Computed values

When PdS2 in P21/c (temperature: 600, bands: hse06, carriers: electrons, doping: 19) is calculated with AMSET without the carriers' screening of phonons (r2SCAN's bands fitted to HSE06's, with spin-orbit coupling), the Seebeck coefficient with 10¹⁹ electrons per cm³ at 600 K by AMSET is -453 μV/K.